First-principles data

| formula | space group | case | functional | substitution energy E_sub [eV] |
|---|---|---|---|---|
| Ta2Ru3Co3 | P4mm | Pt substituting for Co (next to 4 Co, 4 Ru and 4 Ta), 1 in 12 | r2SCAN+rVV10 | -1.28 |